compound	case	functional	remark	thermochemical threshold energy at 0 K [eV]
gas-phase dissociative electron attachment e⁻ + V(NtBu)Br3 → VBr3 + NtBu⁻	-	B2GP-PLYP-D3(BJ)//ωB97X-D3(BJ)	not checked against measurements; the double hybrid and the other functionals disagree; an electronic state is unsure	5.28
the gas-phase dissociative ionization e⁻ + SnH3(SMe) → SnH3 + SMe⁺ (rearranged) + 2 e⁻	-	PBE0-D3(BJ)//ωB97X-D3(BJ)	not checked against measurements	10.85
gas-phase dissociative ionization e⁻ + MnCp(CO)(PF3) → MnCp(PF3)⁺ + CO + 2 e⁻	-	PBE0-D3(BJ)//ωB97X-D3(BJ)	not checked against measurements; a ground state's spin is unsure	7.20
the gas-phase dissociative ionization e⁻ + AlMe2(dmae) → AlMe2⁺ + dmae + 2 e⁻	dmae: 2-dimethylaminoethoxo	CCSD(T)//ωB97X-D3(BJ)	not checked against measurements	12.21
gas-phase dissociative electron attachment e⁻ + TiCl3(dmp) → TiCl2(dmp) + Cl⁻	dmp: 3-dimethylaminopropyl	B2GP-PLYP-D3(BJ)//ωB97X-D3(BJ)	not checked against measurements	0.26
the gas-phase ion-pair formation e⁻ + InH(NMe2)2 → InH(NMe2)⁻ + NMe2⁺ (rearranged) + e⁻	-	PBE0-D3(BJ)//ωB97X-D3(BJ)	not checked against measurements	6.62
gas-phase ion-pair formation e⁻ + Ir(NMe2) → Ir⁻ + NMe2⁺ (rearranged) + e⁻	-	r2SCAN-D4//ωB97X-D3(BJ)	not checked against measurements	7.34
gas-phase dissociative ionization e⁻ + AsMe2(NEtMe) → AsMe2⁺ + NEtMe + 2 e⁻	-	B2GP-PLYP-D3(BJ)//ωB97X-D3(BJ)	not checked against measurements	10.23
dissociative electron ionisation of isolated Mo(C2H4)(CO)3 (products: Mo(C2H4)(CO)2, CO⁺, 2 e⁻)	-	CCSD(T)//ωB97X-D3(BJ)	not checked against measurements	15.83
gas-phase dissociative ionization e⁻ + TaCl(NMe2) → TaCl + NMe2⁺ (rearranged) + 2 e⁻	-	B2GP-PLYP-D3(BJ)//ωB97X-D3(BJ)	not checked against measurements; a ground state's spin is unsure; spin-contaminated	10.13
the gas-phase dissociative electron attachment e⁻ + Hf(SiH3)(NMe2)3 → Hf(NMe2)3⁻ + SiH3	-	PBE0-D3(BJ)//ωB97X-D3(BJ)	not checked against measurements	2.96
gas-phase dissociative ionization e⁻ + Si(NMe2)2(OiPr) → Si(NMe2)(OiPr) + NMe2⁺ (rearranged) + 2 e⁻	-	B2GP-PLYP-D3(BJ)//ωB97X-D3(BJ)	not checked against measurements	7.63
gas-phase ion-pair formation e⁻ + Hf(OMe)4(SMe2) → Hf(OMe)3(SMe2)⁺ + OCH3⁻ + e⁻	-	B2GP-PLYP-D3(BJ)//ωB97X-D3(BJ)	not checked against measurements	7.74
gas-phase dissociative electron attachment e⁻ + BMe2(CH2tBu) → BMe(CH2tBu) + CH3⁻	-	CCSD(T)//ωB97X-D3(BJ)	not checked against measurements	4.23
gas-phase dissociative ionization e⁻ + HfBr(NMe2)3 → HfBr(NMe2)2 + NMe2⁺ (rearranged) + 2 e⁻	-	ωB97M-V//ωB97X-D3(BJ)	not checked against measurements	10.01
gas-phase dissociative ionization e⁻ + Mg(NEt2)(OH) → Mg(NEt2)⁺ (rearranged) + OH + 2 e⁻	-	CCSD(T)//ωB97X-D3(BJ)	not checked against measurements	11.35
gas-phase dissociative ionization e⁻ + InMe(NMe2) → InMe + NMe2⁺ (rearranged) + 2 e⁻	-	r2SCAN-D4//ωB97X-D3(BJ)	not checked against measurements	7.05
gas-phase dissociative ionization e⁻ + Ti(NHMe)(NMe2)3 → Ti(NMe2)3⁺ + NHMe + 2 e⁻	-	B2GP-PLYP-D3(BJ)//ωB97X-D3(BJ)	not checked against measurements	9.09
gas-phase dissociative electron attachment e⁻ + PH(NEtMe)2 → PH(NEtMe)⁻ + NEtMe	-	ωB97M-V//ωB97X-D3(BJ)	not checked against measurements	2.11
the gas-phase dissociative ionization e⁻ + TiCl3(NSi2H6) → TiCl2(NSi2H6)⁺ (rearranged) + Cl + 2 e⁻	-	CCSD(T)//ωB97X-D3(BJ)	not checked against measurements; some of this molecule's thresholds have a large triples correction	11.39
gas-phase dissociative ionization e⁻ + Ni(OH)(dmamp) → Ni(dmamp) + OH⁺ + 2 e⁻	dmamp: 1-dimethylamino-2-methyl-2-propoxo	r2SCAN-D4//ωB97X-D3(BJ)	not checked against measurements	17.33
gas-phase dissociative electron attachment e⁻ + Pt(OH)(Me-amd) → Pt(Me-amd) + OH⁻	Me-amd: N,N'-dimethylacetamidinato	r2SCAN-D4//ωB97X-D3(BJ)	not checked against measurements	2.74
gas-phase dissociative electron attachment e⁻ + HfH(NMe2)2 → HfH(NMe2)⁻ + NMe2	-	CCSD(T)//ωB97X-D3(BJ)	not checked against measurements	3.77
gas-phase dissociative electron attachment e⁻ + Se(OH)(OtBu) → Se(OH)⁻ + OtBu	-	r2SCAN-D4//ωB97X-D3(BJ)	not checked against measurements	0.70